- RbCuCrF$_{6}$ [C2, no. 5]: r²SCAN volume 14.9 Å³/atom
- LaIrB [P4/nmm, no. 129], nonmagnetic calculation: GGA-PBE volume 20.4 Å³/atom
- (C$_{2}$H$_{3}$NCl$_{2}$)(C$_{3}$N$_{3}$Cl$_{3}$)(Cl$_{2}$) [P1, no. 1]: r2SCAN+D4 volume 18.1 Å³/atom
- V$_{2}$BS [P6$_{3}$/mmc, no. 194]: GGA-PBE volume 11.6 Å³/atom
- MnCoNi2 [P4/mmm]: r²SCAN volume 11.4 Å³/atom
- GaSiS [R-3m]: optB86b-vdW volume 21.6 Å³/atom
- rhombohedral Fe₄CrTaGe₂ [R-3m]: GGA-PBE volume 12.3 Å³/atom
- KNaAu2S4 [P4/mnc]: r²SCAN volume 23.4 Å³/atom